Computed values

When zinc blende GaN with Mg on 2.08% of the cation sites and O on 2.08% of the anion sites (stress-free, one quasi-random Ga47MgN47O cell) is calculated with PBEsol (remark: not checked against measurements), the energy relative to the wurtzite phase is 13.2 meV per formula unit.
We ran r2SCAN on r2SCAN+rVV10 geometries on a surface O atom (bonded to Si, and to Hf of the adsorbate; 0.3 Å below the adsorbate-free surface's top heavy atom) beside the adsorbed product of the step O-HfCl3* + MeOH → O-HfCl2(OMe)* + HCl (earlier: HfCl4 binds at O-H and loses Cl as HCl) on SiO2(101) (α-cristobalite, single SiOH: 4.9 nm⁻²) (surface concentration Γ = 0.61 nm⁻²) (remark: the product may have lower forms) and found that its Bader charge of O (ground state) is -1.44 e and its Bader charge of O (with the core hole, counting its charge) is -0.82 e.
We ran r2SCAN on an N vacancy near the interface of Si3N4 deposited on the polar faces of Al0.25Ga0.75N (4.0 Å into amorphous Si3N4 from interface 2 (N face, (000-1), of Al0.25Ga0.75N), site bonded to 3 Si) (remark: one site in one model; shallow levels aren't counted; the defect moves or rebonds away from this site) and found that its stable charge with the Fermi level at the VBM of Al0.25Ga0.75N is 3 e and its stable charge with the Fermi level at the CBM of Al0.25Ga0.75N is -1 e.
When gas-phase ligand exchange between GeCl4 and SiH2Cl2 to form GeHCl3 and SiHCl3 is calculated with transition-state theory with Eckart tunneling on CCSD(T)//ωB97X-D3(BJ) (remark: not checked against measurements; its basis overbinds saddles with such heavy atoms, so the barrier is probably too low), the log10 of the rate constant in cm³ molecule⁻¹ s⁻¹ (100 °C, high-pressure limit) is -39.6, the log10 of the rate constant in cm³ molecule⁻¹ s⁻¹ (200 °C, high-pressure limit) is -34.4, the log10 of the rate constant in cm³ molecule⁻¹ s⁻¹ (300 °C, high-pressure limit) is -31.0 and the log10 of the rate constant in cm³ molecule⁻¹ s⁻¹ (400 °C, high-pressure limit) is -28.6.
When the gas-phase dissociation GaBr3(py)⁻ → GaBr3⁻ + pyridine (py: pyridine) is calculated with ωB97M-V//ωB97X-D3(BJ) (remark: not checked against measurements), the dissociation energy at 0 K is 0.75 eV.
When Mo(CH2CCH2)Cp(CO)2 adsorbed on Mo(111) is calculated with rev-vdW-DF2, the shortest bond from adsorbate Mo to surface Mo is 2.82 Å, the shortest bond from adsorbate C to surface Mo is 2.12 Å, the shortest bond from adsorbate H to surface Mo is 2.17 Å, the shortest bond from adsorbate O to surface Mo is 2.07 Å, the longest Mo-C bond length within the adsorbate is 2.36 Å and the longest C-C bond length within the adsorbate is 1.49 Å.
When gaseous HfCl2(NH2)2 (name: diamidodichlorohafnium) is calculated with binary-encounter-Bethe (BEB) theory on Hartree-Fock orbitals with an ωB97M-V threshold (remark: not checked against measurements; Hartree-Fock's electronic state may differ from DFT's), the peak total electron-impact ionization cross section is 14.9 Å² and the electron energy at the peak of the ionization cross section is 74 eV.
We ran r2SCAN on a Ga atom (bonded to 4 O; 3.56 Å from the defect) at interstitial H (charge -1; as a hydroxyl; nearest metals Ga at 2.4 Å, In at 2.6 Å, Ga at 2.9 Å, Ga at 3.0 Å and Ga at 3.1 Å) in amorphous In-Ga oxide (In:Ga = 1:1) (remark: not checked against measurements; a learned potential made the glass; metals trap two of the electrons, and in HSE06 such forms are almost never as stable as charge +1; includes a lasting rearrangement of the glass; without the cell's charged background, about 0.2 eV higher per unit of positive charge; with the core hole its sign may differ) and found that its initial-state Ga 1s binding-energy shift (relative to its element's mean in the defect-free film) is 0.01 eV and its initial-state Ga 1s binding-energy shift (relative to the same atom without the defect) is -0.01 eV.
When CaPtSi (P213) (r2SCAN structure) is calculated with PBEsol, the ballistic conductance per area (across the (001) plane) is 0.189 ×10¹⁵ S/m², the ballistic conductance per area (across the (110) plane) is 0.204 ×10¹⁵ S/m² and the ballistic conductance per area (across the (111) plane) is 0.212 ×10¹⁵ S/m².
We ran r2SCAN on HSE06 geometries on interstitial oxygen complexed with interstitial hydrogen in beta-Si3N4 (charge 0, spin 1/2, about C1 symmetry, nucleus: O with 1 H at 0.97 Å, part of the defect and with the most spin) (remark: this charge is never the stable one; in a test radical the isotropic part was over 25% off the all-electron value) and found that its isotropic ¹⁷O hyperfine coupling a is -87.1 MHz and its axial ¹⁷O hyperfine coupling b (A∥ = a + 2b) is -99.6 MHz.
When thermal ALD of Ni2Si on Ni-terminated δ-Ni2Si(100) (axes b < a < c) from Ni(CO)4, then Si2H6 (doses: 10 Pa for 2 s then 100 Pa for 10 s, with 5 s purges) is calculated with a mean-field microkinetic model on r2SCAN+rVV10//rev-vdW-DF2 (worse than guessing on published processes) (remark: this model missed its lab check; growth from the precursor alone may be false; the model has no sink for the precursor's carbon, so any that stays limits growth; saturation is unsure, as dense layers rebuild the surface; unlimited, CVD-like growth from an endless supply of gas, off the film's composition, with solid C favoured), the net Ni growth per cycle (100 °C) is 680 atoms/nm², the net Si growth per cycle (100 °C) is 56 atoms/nm², the net Ni growth per cycle (200 °C) is 23000 atoms/nm², the net Si growth per cycle (200 °C) is 18000 atoms/nm², the net Ni growth per cycle (300 °C) is 160000 atoms/nm² and the net Si growth per cycle (300 °C) is 330000 atoms/nm².
We ran optB88-vdW//rev-vdW-DF2 on Al(CH3)3_ads on ruthenium (10-15) (remark: the same calculation in rev-vdW-DF2 missed its lab check; some starts fell apart, so it may be short-lived) and found that its adsorption energy (negative if bound) is -2.61 eV and its formation energy (against Al(s), CH4(g) and H2(g)) is -0.79 eV.
We ran r2SCAN on boron-site aluminum in TiB2 (P6/mmm) (remark: not checked against measurements; may not be converged with the cell's size) and found that its solution energy (against bulk Al and bulk B) is 4.69 eV.
We ran PBEsol + a Boltzmann-Landauer line model on a polycrystalline fcc Ag interconnect with a 0.5 nm non-conducting liner (trench AR 2, 295 K, non-specular walls, grains one line-width long) (remark: not checked against measurements; some of the line model's inputs missed their lab checks; the grain boundaries' resistance may not be converged; the grain boundaries' resistance may depend on the cell) and found that its resistance per length (8 nm wide trench) is 1160 Ω/μm, its resistance per length (10 nm wide trench) is 584 Ω/μm, its resistance per length (15 nm wide trench) is 175 Ω/μm, its resistance per length (20 nm wide trench) is 76.7 Ω/μm and its resistance per length (50 nm wide trench) is 6.53 Ω/μm.
We ran r2SCAN on a Ta atom (bonded to 5 N at 2.04 to 2.31 Å; 2.0 Å from the defect's centre; in the electrode's outer plane) at an O vacancy (2.0 Å into the amorphous Al2O3 from the electrode's outer plane) in a stack of amorphous Al2O3 between TaN(001) electrodes with 4.8 more O per nm² (remark: one small model of the interface; the stack has a lower, rebuilt form; a lower structure may be missing) and found that its Bader charge of Ta (ground state) is 1.67 e.
When an MFM capacitor of tetragonal (P4mm) BaTiO3 (001) with its VN(001) top and bottom electrodes shorted (17 cation planes thick, ending in BaO, rock-salt VN strained to fit the film, abrupt single-domain model) is calculated with PBEsol on r2SCAN+rVV10 geometries (remark: not checked against measurements; carriers spilled into the film in r2SCAN+rVV10, so barriers and fields reflect a pinned band edge, not the interface), the out-of-plane electric field in the film (negative if it opposes the polarization) is 1.5 MV/cm.
When gaseous ScMe2 (name: dimethylscandium) is calculated with ωB97M-V//ωB97X-D3(BJ), the Sc 4s share of the extra electron's orbital in the relaxed anion is 52 %, the Sc 3d share of the extra electron's orbital in the relaxed anion is 24 %, the share of the extra electron's orbital in the relaxed anion that lies outside the free atoms' occupied shells is 18 % and the root-mean-square radius of the extra electron's orbital in the relaxed anion is 2.5 Å.
When polar orthorhombic (Pca21) HfO2 with Nb on 12.5% of the cation sites and N on 6.25% of the anion sites (0 GPa, Hf28Nb4O60N4 quasirandom supercell, single configuration) is calculated with r2SCAN+rVV10 (remark: not checked against measurements), the calculated band gap (counting any defect levels) is 2.99 eV.
We ran RPBE//rev-vdW-DF2 on TiBr2 adsorbed on the (110) facet of Al3Ti with Al as the terminating layer (remark: the same calculation in rev-vdW-DF2 missed its lab check) and found that its formation energy (against Ti(s), HBr(g) and H2(g)) is -3.18 eV.
We ran B2GP-PLYP-D3(BJ)//ωB97X-D3(BJ) on the gas-phase dissociation Ti(C5Me5)(OMe) → Ti(OMe) + C5Me5 (remark: not checked against measurements; a ground state's spin is unsure) and found that its bond dissociation energy at 0 K is 4.58 eV.
We ran PBEsol on HSE06 geometries on Se on Si's site next to a vacancy of Si in diamond cubic Si (Fd-3m) (charge +1, spin 1/2, about Cs symmetry, nucleus: Si with 3 Si at 2.34 Å, with the most spin) (remark: the isotropic part lacks core polarization) and found that its isotropic ²⁹Si hyperfine coupling a is -219 MHz and its axial ²⁹Si hyperfine coupling b (A∥ = a + 2b) is -40.6 MHz.
We ran r2SCAN-D4/SMD//B3LYP-D4 on the breaking of the Si-N bond of the SiN_x model cluster Si(NHSiH3)(NH2)2-NH2 by the HF/H3O⁺ pair in water (with 3 extra water molecules treated explicitly, 1 mol L⁻¹ preassembled etchant, via an associative pathway) (remark: this method missed its lab check) and found that its Gibbs energy of the reactant complex relative to the separated reactants (25 °C) is -39.0 kJ/mol, its Gibbs energy of the first transition state relative to the separated reactants (Si-O forms, 25 °C) is -23.5 kJ/mol, its Gibbs energy of the first intermediate relative to the separated reactants (adduct, 25 °C) is -57.1 kJ/mol, its Gibbs energy of the second intermediate relative to the separated reactants (adduct, 25 °C) is -82.7 kJ/mol, its Gibbs energy of the third transition state relative to the separated reactants (2 H transfers, 25 °C) is -78.2 kJ/mol and its Gibbs energy of the third intermediate relative to the separated reactants (adduct, 25 °C) is -105.5 kJ/mol.
When a vacancy of Zr in free-standing monolayer ZrNCl (β) is calculated with HSE06 (remark: not checked against measurements), the formation energy when neutral (from hcp Zr) is 10.58 eV.
We ran PBEsol on Sc-doped, O-deficient tetragonal Hf0.5Zr0.5O2 (P42/nmc) with Sc on 12.5% of cation sites and compensating vacancies on 3.12% of O sites (lattice-matched to the polar phase's (001) plane under -2% biaxial strain, own minimum-energy orientation, cation disorder from a single Hf14Zr14Sc4O62 SQS) (remark: not checked against measurements) and found that its shortest edge of the pseudocubic cell is 4.937 Å, its middle edge of the pseudocubic cell is 5.105 Å and its longest edge of the pseudocubic cell is 5.143 Å.
When SrAg5 (P6/mmm) (r2SCAN-optimized geometry) is calculated with PBEsol + Boltzmann transport with a constant relaxation time (remark: the same calculation in r2SCAN missed its lab check on Hall coefficients for a constant mean free path), the ordinary weak-field Hall coefficient at 295 K (negative if electron-like) (field along a) is 0.080 ×10⁻¹⁰ m³/C, the ordinary weak-field Hall coefficient at 295 K (negative if electron-like) (field along c) is -2.27 ×10⁻¹⁰ m³/C and the ordinary weak-field Hall coefficient at 295 K (negative if electron-like) (averaged over directions) is -0.705 ×10⁻¹⁰ m³/C.
When V_O containing one H in amorphous In_2Ga_1Zn_3O_x (two H–Zn bonds (1.70 Å, 1.80 Å), first O neighbour of H at 2.71 Å, defect in the -1 charge state) is calculated with r2SCAN (remark: a learned potential made the glass; this method's wavenumbers just missed their lab check), the highest harmonic wavenumber of H is 1369 cm-1 and the Bader charge of H is -0.47 e.
When tetrakis(dimethylamido)hafnium adsorbed on a full inhibitor layer of 1-octanethiol (bound by OctSH → C8H17S* + ½ H2; 6.1 per nm²) on clean copper (111) surface (cell footprint 1.48 nm², gas pressure set to 10 Pa) is calculated with transition-state theory on r2SCAN+rVV10 (remark: not checked against measurements; with estimated vibrations), the log10 of the equilibrium fractional coverage by the intact molecule, ignoring reactions (250 °C) is -11.4.
We ran optB88-vdW//r2SCAN+rVV10 on bis(ethylcyclopentadienyl)ruthenium adsorbed on a full inhibitor layer of 1,2,4-triazole (bound by triazole → C2H2N3* + ½ H2; 5.6 per nm²) on clean TiN(100) surface (A = 1.78 nm² per cell) (remark: not checked against measurements) and found that its molecular adsorption energy (negative if bound) is -1.19 eV.
When solid C3H9NOSi (SMILES CC(C)=NO[SiH3]) (P21/c phase, molecular solid, 4 formula units in each primitive cell) is calculated with rev-vdW-DF2, the mean Si-O bond length is 1.703 Å, the shortest intermolecular Si-O contact is 2.97 Å, the shortest intermolecular Si-Si contact is 3.81 Å and the shortest intermolecular N-H contact is 2.55 Å.
When the gas-phase reaction ZnClI → ZnCl + I is calculated with ωB97M-V//PBE0-D3(BJ), the bond dissociation enthalpy at 298 K is 306.3 kJ/mol, the Gibbs energy of reaction at 298 K and 1 bar is 268 kJ/mol, the Gibbs energy of reaction at 500 K and 1 bar is 241 kJ/mol and the Gibbs energy of reaction at 700 K and 1 bar is 215 kJ/mol.
When F on N's site in wurtzite GaN (P63mc) (charge +2, C3v symmetry) is calculated with PBEsol at r2SCAN's lattice, the mean distance from F to 4 Ga neighbours (for the defect's F, 72-site cell, one k-point) is 2.212 Å.
When Al5W (P6322) (0.2 at.% excess Al) is calculated with RPBE + transition-state theory with r2SCAN vibrations (remark: the same calculation in r2SCAN missed its lab check on diffusion in compounds; a lower path may exist), the Arrhenius activation energy at 300 °C of the net-transport (not tracer) diffusivity of whole formula units (in the basal plane) is 4.66 eV, the log10 of the net-transport (not tracer) diffusivity of whole formula units in cm²/s at 100 °C (in the basal plane) is -64.3, the log10 of the net-transport (not tracer) diffusivity of whole formula units in cm²/s at 300 °C (in the basal plane) is -42.4 and the log10 of the net-transport (not tracer) diffusivity of whole formula units in cm²/s at 400 °C (in the basal plane) is -36.3.